{"compound": "Ti3Ir2CoGa2Al", "space_group": "Amm2", "method": "DFT-LDA", "mean density of states in a window of roughly ±0.4 eV centred on E_F [states/eV per atom]": 0.634, "spin polarisation in the vicinity of the Fermi level [%]": 0.81, "maximum atom-resolved spin moment [μ_B]": 0.135}
{"compound": "La4Fe4Si3Ge5", "space_group": "Cm", "method": "GGA-PBEsol", "mean density of states in a window of roughly ±0.4 eV centred on E_F [states/eV per atom]": 0.582, "excess enthalpy over a mechanical mixture of P21/m LaFeSi2 and P21/m LaFeGe2 [meV/atom]": -9.922}
{"compound": "V2MoMn", "space_group": "P4/mmm", "method": "GGA-PBEsol", "mean density of states in a window of roughly ±0.4 eV centred on E_F [states/eV per atom]": 0.626}
{"compound": "UCo2Si2", "space_group": "Fmmm", "method": "DFT-LDA", "mean density of states in a window of roughly ±0.4 eV centred on E_F [states/eV per atom]": 1.774, "maximum atom-resolved spin moment [μ_B]": 1.130}
{"compound": "SnGe2", "space_group": "Cm", "system": "Sb_Ge center (site 6 of 8), 1 in 24", "method": "r2SCAN+SOC", "mean density of states in a window of roughly ±0.4 eV centred on E_F [states/eV per atom]": 0.176}
{"compound": "La3RhPt2In3", "space_group": "P31m", "system": "neutral In_i center, 27-atom cell", "method": "SOGGA", "remark": "doubtful: a label or description may not fit the structure that was computed", "mean density of states in a window of roughly ±0.4 eV centred on E_F [states/eV per atom]": 0.622}
{"compound": "Ti2Ru3Ga", "space_group": "P4/mmm", "system": "neutral V_Ru center (next to 8 Ti), 24-atom cell", "method": "HSE", "remark": "doubtful", "mean density of states in a window of roughly ±0.4 eV centred on E_F [states/eV per atom]": 0.392}
{"compound": "PtPdAl", "space_group": "Pnma", "system": "Si_Al center, 1 in 8", "method": "r²SCAN", "mean density of states in a window of roughly ±0.4 eV centred on E_F [states/eV per atom]": 0.316}
{"compound": "NbMo3S3Se5", "space_group": "Cm", "system": "Bi_Se center (site 3 of 5), 1 in 10", "method": "rVV10", "mean density of states in a window of roughly ±0.4 eV centred on E_F [states/eV per atom]": 0.482}
{"compound": "YNi2Ga", "space_group": "P63/mmc", "method": "WC", "mean density of states in a window of roughly ±0.4 eV centred on E_F [states/eV per atom]": 0.612}
{"compound": "Mn2FeGa", "space_group": "Fm-3m", "method": "r²SCAN", "mean density of states in a window of roughly ±0.4 eV centred on E_F [states/eV per atom]": 0.712, "spin polarisation in the vicinity of the Fermi level [%]": -7.77, "maximum atom-resolved spin moment [μ_B]": 3.283}
{"compound": "CuAl2-type Ta2Ni", "space_group": "I4/mcm", "system": "Na substituting for Ta, 1 in 16", "method": "GGA-PBEsol", "mean density of states in a window of roughly ±0.4 eV centred on E_F [states/eV per atom]": 0.918}
{"compound": "hcp elemental silver", "space_group": "P63/mmc", "method": "HISS", "mean density of states in a window of roughly ±0.4 eV centred on E_F [states/eV per atom]": 0.230}
{"compound": "Mn3CoFe6Ni6", "space_group": "I4mm", "method": "HSE03", "mean density of states in a window of roughly ±0.4 eV centred on E_F [states/eV per atom]": 0.336, "spin polarisation in the vicinity of the Fermi level [%]": -38.33, "maximum atom-resolved spin moment [μ_B]": 3.865}
{"compound": "Ca6InO8", "space_group": "Fm-3m", "method": "MS-B86bl", "mean density of states in a window of roughly ±0.4 eV centred on E_F [states/eV per atom]": 0.530}
{"compound": "B2 TiRu", "space_group": "Pm-3m", "system": "Rh_Ru center, 1 in 16", "method": "HSE", "mean density of states in a window of roughly ±0.4 eV centred on E_F [states/eV per atom]": 0.206}